Computed values

Crystal & Space group & Functional & Result \\
\hline
AgBO2 & C2/m & r2SCANh & theoretical minimum vertical band gap 2.967 eV \\
In2SnTe4S & P1 & DFT (PBEsol) & electron effective mass m* 0.12 m_0 \\
Sn$_2$C & I$\bar{4}$m2 & hybrid DFT (HSE06) & volume 21.6 Å³ per atom \\
cubic Laves phase YNi$_2$ & - & HSEsol & density of states within about 0.2 eV of the Fermi energy 0.280 states/eV per atom \\